Computed values

Li4Ba3Bi4 [Immm] (r2SCAN-relaxed structure, a < b < c) was studied in r2SCAN meta-GGA (remark: without dispersion, so weakly bound layers or chains may lie too far apart), where its G/A (ballistic) across (111) equals 0.0659 ×10¹⁵ S/m².